With PBEsol, we obtain for the band of the O-H stretch of weakly hydrogen-bonded OH bonded to Si (one mode per cell) at the reacting site before the step Si-O-H* + HfCl4 → Si-O-HfCl3* + HCl (earlier: SiCl4 binds at O-H and loses Cl as HCl, then H2O replaces the grafted group's Cl with OH, releasing HCl (three times)) on low-cristobalite SiO2(101) (single-silanol coverage: 4.9 nm⁻²) (1.6 nm² surface cell) (remark: not checked against measurements; rough, from few k-points) an in-plane IR intensity per cell (x + y) of 310 km/mol.
Calculations on a Hf atom (bonded to 3 N and 5 C, and to Ge of the surface) of intact adsorbed HfCp(NMe2)3 on clean, dimerized Si0.5Ge0.5(100) with p(2x2) dimer buckling (coverage = 0.82/nm2) with r2SCAN on r2SCAN+rVV10 geometries (remark: one random arrangement of the alloy; partly dissociated, with a bond stretched by over 18%; at best metastable, as a reacted form is lower) yield a ground-state Bader charge of Hf of 2.23 e, a Bader atomic charge q(Hf) in the core-hole final state, hole charge counted of 2.08 e and a change in adsorbate Bader electron population from the ground state to the core-hole state (overestimates electron transfer) of 0.37.
Calculations on a surface Hf atom (bonded to 6 O, and to N of the adsorbate; 1.0 Å below the adsorbate-free surface's top heavy atom; one of 2 alike) beside intact adsorbed Hf(NMe2)4 on monoclinic HfO2(001) hydroxylated to 7.6 bridged OH groups/nm² (coverage = 0.95/nm2) with r2SCAN on r2SCAN+rVV10 geometries (remark: at best metastable, as a reacted form is lower) yield a ground-state Bader charge of Hf of 2.63 e, a Bader atomic charge q(Hf) in the core-hole final state, hole charge counted of 2.75 e and a peak-to-peak variation of the initial-state hafnium 4f7/2 shift among like atoms of 0.33 eV.
Calculations on the clean GaAs(110) surface with an adsorbed Sn_2 cluster (most stable cluster geometry obtained, surface reaction not included) with HSE06+D3(BJ)//r2SCAN+rVV10 (remark: the same calculation in r2SCAN+rVV10 missed its lab check) yield an Eb = [n E_adatom/slab − E_cluster/slab − (n − 1) E_slab]/n of 0.29 eV, a dissociation energy for loss of one atom as an isolated adatom of 0.57 eV and a cluster binding energy per atom with respect to atoms in vacuum (> 0 if bound) of 3.02 eV.